## (Ga0.9585Co0.0415)2O3 (C2/m), randomly substituted solid solution
DFT-r2SCAN results
formation energy: -2.05 eV per atom

## AgIn0.733Al0.267O2 (R-3m), random alloy
DFT-r2SCAN results
formation energy: -1.46 eV per atom

## GeVO2 (C2/m)
r2SCAN+U results
formation energy: -1.75 eV per atom

## Ge0.25Ir0.75O2 (P4_2/mnm), randomly substituted solid solution
DFT-r2SCAN results
remark: Its Ir was calculated without spin, though such an ion may have a moment. In our three tests the state with spin was the lower, so these values may be a wrong state's
formation energy: -1.14 eV per atom

## Ag2CuPSe4 (I-4)
DFT-r2SCAN results
formation energy: -0.17 eV per atom

## Pb0.873Sn0.127S (Fm-3m), randomly substituted solid solution
r2SCAN+rVV10 results
formation energy: -0.64 eV per atom

## Nb3Se3S (P6_3/m), randomly substituted solid solution
DFT-r2SCAN results
formation energy: -1.09 eV per atom

## Nb3Te0.75Au0.25 (Pm-3n), randomly substituted solid solution
DFT-r2SCAN results
formation energy: -0.21 eV per atom

## SnGe6Te8 (R-3)
r2SCAN+rVV10 results
formation energy: -0.01 eV per atom

## GdV0.25Ti0.75O3 (Pnma), randomly substituted solid solution
r2SCAN+U results
formation energy: -3.47 eV per atom

## LaV0.75Fe0.25O3 (P2_1/c), randomly substituted solid solution
r2SCAN+U results
formation energy: -3.15 eV per atom

## Fe0.25Al0.75F3 (R-3c), randomly substituted solid solution
r2SCAN+U results
formation energy: -3.56 eV per atom

## AgHg2GaSe4 (I-42m)
r2SCAN+rVV10 results
formation energy: -0.37 eV per atom

## TiAt2 (P-3m1)
r2SCAN+rVV10 results
formation energy: -0.64 eV per atom

## barium tetragermanate-type BaSi4O9 (P321)
DFT-r2SCAN results
formation energy: -3.08 eV per atom

## thortveitite-type manganese pyroarsenate
r2SCAN+U results
formation energy: -1.75 eV per atom

## SmBrClF (R3m)
r2SCAN+rVV10 results
formation energy: -3.15 eV per atom

## Ba4LaO5 (I4)
DFT-r2SCAN results
formation energy: -2.83 eV per atom

## Sn2(SO4)3 (P-1)
r2SCAN+rVV10 results
formation energy: -1.52 eV per atom

## TaNi2Te2S (P21/m)
r2SCAN+rVV10 results
formation energy: -0.51 eV per atom

## Zr2TaC2 (C2/c)
DFT-r2SCAN results
formation energy: -0.81 eV per atom

## Lu2Ru0.75Ti1.25O7 (Fd-3m), randomly substituted solid solution
DFT-r2SCAN results
formation energy: -3.15 eV per atom

## Co0.733Ir0.267Al (Pm-3m), randomly substituted solid solution
DFT-r2SCAN results
formation energy: -0.67 eV per atom

## Ga1.875Lu0.125O3 (C2/m), random alloy
DFT-r2SCAN results
formation energy: -2.17 eV per atom